Computed values

| Crystal | Case | Method | Remark | Core-level C 1s binding-energy shift (relative to C bonded to 3 H and C in gaseous Hf(NEtMe)4) [eV] |
|---|---|---|---|---|
| α-cristobalite SiO2(101) with 4.9 single silanols per nm² | C atom (in C9H24HfN3; bonded to 3 H and C; one of 3 alike) of the adsorbed product of the step O-H* + Hf(NEtMe)4 → O-Hf(NEtMe)3* + HNEtMe, coverage 0.61 per nm² | HSE06 ΔSCF on r2SCAN+rVV10 geometries | not checked against measurements; the product may have lower forms | -0.20 |